Simulation summary

r²SCAN predicts that a (100)-oriented tetragonal Ge2 La2 O1 Y2 surface in I4/mmm, #139 (11.3 Å thin film) has a ⟨dNN⟩ of 2.676 Å, a separation of the film's two opposite outermost atomic planes of 9.599 Å and a min. internuclear distance of 2.265 Å.
HSE gives a (010)-oriented orthorhombic germanium disulfide surface in Fdd2, #43 (15.0 Å thin film) a ⟨dNN⟩ of 2.227 Å, a separation of the film's two opposite outermost atomic planes of 13.71 Å and a min. internuclear distance of 2.203 Å.
r²SCAN predicts that a (010)-oriented monoclinic Mo1 Ni1 Ru1 surface in P21/m, #11 (4.2 Å thin film) has a ⟨dNN⟩ of 2.433 Å, a separation of the film's two opposite outermost atomic planes of 1.987 Å and a min. internuclear distance of 2.428 Å.
r²SCAN gives a (100)-oriented tetragonal Hf2 Si2 W1 surface in P4/mbm, #127 (9.9 Å thin film) a ⟨dNN⟩ of 2.559 Å, a separation of the film's two opposite outermost atomic planes of 8.699 Å and a min. internuclear distance of 2.408 Å.
r²SCAN gives a (100)-oriented orthorhombic Ta1 Ti3 surface in Imm2, #44 (8.4 Å thin film) a ⟨dNN⟩ of 2.727 Å, a separation of the film's two opposite outermost atomic planes of 7.250 Å and a min. internuclear distance of 2.655 Å.
r²SCAN gives a (010)-oriented monoclinic Bi1 In3 S6 surface in P21/m, #11 (5.8 Å thin film) a ⟨dNN⟩ of 2.448 Å, a separation of the film's two opposite outermost atomic planes of 4.391 Å and a min. internuclear distance of 2.338 Å.
r²SCAN gives a (100)-oriented orthorhombic Au1 Nb1 Ru1 surface in Cmcm, #63 (6.1 Å thin film) a ⟨dNN⟩ of 2.591 Å, a separation of the film's two opposite outermost atomic planes of 4.763 Å and a min. internuclear distance of 2.503 Å.
r²SCAN gives a (11-20)-oriented rhombohedral Be6 Ni1 Zn1 surface in R-3m, #166 (9.2 Å thin film) a ⟨dNN⟩ of 2.195 Å, a separation of the film's two opposite outermost atomic planes of 8.257 Å and a min. internuclear distance of 2.153 Å.